1. (112̄0)-oriented YSc₂AlN₄ surface (R3m), 7.9-Å-thick slab: PET-MAD-S 1.6 (machine-learned potential) surface energy σ 2.52 J m⁻²
2. Au (gold), (0 0 1)-oriented surface, 8.2-Å-thick slab: SevenNet-0 (machine-learned potential) surface energy σ 0.93 J m⁻²; vs measured: Au (Fm-3m): mean surface energy 1.41 J/m² (at melting point, in vacuum, zero creep)
3. (1 1 1)-oriented L12 Ni₃Fe surface (Pm3̄m), 8.1-Å-thick slab: SevenNet-l3i5 (machine-learned potential) surface energy σ 1.87 J m⁻²
4. Co (cobalt) (Fm3̄m), (1 1 1)-oriented surface, 10.1-Å-thick slab: PET-OMat-S (machine-learned potential) surface energy σ 2.07 J m⁻²; vs measured: Co (Fm-3m): mean surface energy 2.282 J/m² (high temperature, near melting point)